Simulation summary

formula; space group; theory; result
KCr3Te3; P63/m, hexagonal; DFT-r2SCAN; "ρ_calc 4.99 g/cm³; energy of cohesion 3.15 eV atom⁻¹"
Ti2Ta2Ga5Sb3; P2, monoclinic; r2SCAN+rVV10; "ρ_calc 9.18 g/cm³; signed distance to the hull of all other phases (positive above) 128 meV/atom; energy of cohesion 4.41 eV atom⁻¹; electronic DOS g(EF) 0.29 per eV per atom"